We ran r2SCAN + transition-state theory with a kT/h prefactor on a Si-centred dangling bond with mixed Si₂Ge back-bonding near SiO₂ on Si-strained Si₀.₇₅Ge₀.₂₅(110) (0.8 Å into the Si0.75Ge0.25 from interface 2, total charge 0, reaction: Si• + HF → Si-F + H) (remark: one path at one site in one model; the released atom ends up bonded, not free; not checked against measurements) and found that its base-10 logarithm of the zero-point-corrected forward rate in s⁻¹ at 125 °C is -1.1, its base-10 logarithm of the zero-point-corrected forward rate in s⁻¹ at 400 °C is 4.8, its log10 k_−1 (k_−1 in s⁻¹, reverse step, ZPE-corrected) at 125 °C is -2.6 and its log10 k_−1 (k_−1 in s⁻¹, reverse step, ZPE-corrected) at 400 °C is 4.0.